Calculated properties

compound	symmetry	theory	bulk modulus [GPa]	experiment
Ca<sub>2</sub>IrAs	No. 38	r²SCAN+rVV10	63	-
KAuIn<sub>3</sub>Pb	No. 63	r2SCAN meta-GGA	42	-
ReOs3Ir3	Pbcm	r2SCAN meta-GGA	409	-
Hf<sub>4</sub>AsN<sub>4</sub>Te	No. 194	r2SCAN meta-GGA	150	-
Y<sub>2</sub>Ge<sub>3</sub>Cl	No. 63	r²SCAN+rVV10	76	-
SrIr<sub>3</sub>Ge<sub>3</sub>	No. 139	r2SCAN meta-GGA	102	-
Nd<sub>6</sub>Ge<sub>2</sub>RuS<sub>14</sub>	No. 143	r2SCAN meta-GGA	68	-
Zr<sub>6</sub>Pd<sub>16</sub>Al<sub>7</sub>	No. 225	DFT-LDA	183	-
CsPt<sub>2</sub>Ge	No. 194	r2SCAN meta-GGA	48	-
LaAlN<sub>2</sub>	No. 122	r²SCAN+rVV10	144	-
La<sub>2</sub>Pt<sub>5</sub>B<sub>2</sub>	No. 123	r2SCAN meta-GGA	125	-
As<sub>2</sub>O<sub>5</sub>	No. 15	r2SCAN meta-GGA	113	As2O5 (P212121): bulk modulus = 78.1 GPa